DFT results

## intermetallic RuTi (Pm-3m), V_Ru–O complex, O coordinated by 1 Ru and 4 Ti
r²SCAN results
O vibrational energy ħω (lowest of three modes, frozen host lattice): 55 meV
second-lowest of the three local vibrational mode energies of O (host atoms fixed): 55 meV
vibrational quantum hν of O in a rigid host (stiffest of three modes): 67 meV